With r2SCAN, we obtain for LiAg3Cl4 (I-42m) an E_f of -0.96 eV atom⁻¹.
With PET-OMat-S (machine-learned potential), we obtain for Sb4CuNiC2S4 (Cm, no. 8) an E_f of 0.37 eV atom⁻¹.
With MACE-MPA-0 (machine-learned potential), we obtain for Y8ON5 (Cmmm) an E_f of -1.65 eV atom⁻¹.
Calculations on SrMgAuAg (R3m, no. 160) with PET-OMAD-S (machine-learned potential) yield an E_f of -0.45 eV atom⁻¹.
With SevenNet-0 (machine-learned potential), we obtain for plutonium tribromide (Cmcm, no. 63) (remark: doubtful: it includes the strain energy of another functional's geometry) an E_f of -1.75 eV atom⁻¹. In experiments on PuBr3 (Cmcm), the formation enthalpy is -187.7 kcal/mol (298 K).
With PBEsol, we obtain for Mg2Hg2ZnCd3S8 (Pm, no. 6) (remark: doubtful: it relaxed to a cell whose proportions differ from the given one's by over 8%) an E_f of -0.74 eV atom⁻¹.
With vdW-DF-cx, we obtain for Ba2MnO4 (I4/mmm) (remark: not the ground state; doubtful: it includes the strain energy of another functional's geometry) an E_f of -2.67 eV atom⁻¹.
Calculations on a 2D sheet of Sn2Te2Se (R-3m, no. 166) (1 layer) with rVV10 yield an E_f of -0.17 eV atom⁻¹.
Calculations on Zr2TiN2 (C2/m, no. 12) with HSE06 (remark: doubtful: it includes the strain energy of another functional's geometry) yield an E_f of -1.59 eV atom⁻¹.
Calculations on In3GaAl2As2P4 (Cm, no. 8) with r2SCAN yield an E_f of -0.49 eV atom⁻¹.
Calculations on Y3Ru2Au (P4/mmm) with rev-vdW-DF2 (remark: doubtful: it includes the strain energy of another functional's geometry) yield an E_f of -0.56 eV atom⁻¹.
With PET-MAD-S 1.6 (machine-learned potential), we obtain for Ca2RhGeSn (C2/m, no. 12) an E_f of -0.77 eV atom⁻¹.
Calculations on Ag3Sc2AlO6 (C2/m, no. 12) with LDA yield an E_f of -2.56 eV atom⁻¹.
Calculations on Zr12Ir2TeSe3 (P-6) with r2SCAN yield an E_f of -0.88 eV atom⁻¹.
Calculations on Co3CuAu4In4 (P2/m, no. 10) with PBEsol yield an E_f of 0.02 eV atom⁻¹.
Calculations on a 2D sheet of Ge3S2I2 (C2/m, no. 12) (1 layer) with HSE06 (remark: doubtful: it includes the strain energy of another functional's geometry) yield an E_f of -0.25 eV atom⁻¹.
With HSE06, we obtain for Zr6NO2 (Pnnm, no. 58) (remark: doubtful: it includes the strain energy of another functional's geometry) an E_f of -1.70 eV atom⁻¹.
With r2SCAN+rVV10, we obtain for a sheet of GeSeTe (Pmm2) (1 layer) (remark: doubtful: it includes the strain energy of another functional's geometry) an E_f of 0.01 eV atom⁻¹.
Calculations on Cs3Rb2CuSb2 (R-3m, no. 166) with r2SCAN yield an E_f of -0.50 eV atom⁻¹.
Calculations on ScCoP (Pnma) with LDA (remark: doubtful: it includes the strain energy of another functional's geometry) yield an E_f of -1.27 eV atom⁻¹.
Calculations on MnNi4Si6 (I-42m) with HSE06 (remark: doubtful: it includes the strain energy of another functional's geometry) yield an E_f of -0.26 eV atom⁻¹.
Calculations on Ba2Ge2AsP3 (C2, no. 5) with PBEsol yield an E_f of -0.58 eV atom⁻¹.
Calculations on Mg8Ga (I4/mmm, no. 139) with r2SCAN yield an E_f of -0.02 eV atom⁻¹.
Calculations on Ba3NiRu2Ir3As6 (F222, no. 22) with r2SCAN yield an E_f of -0.78 eV atom⁻¹.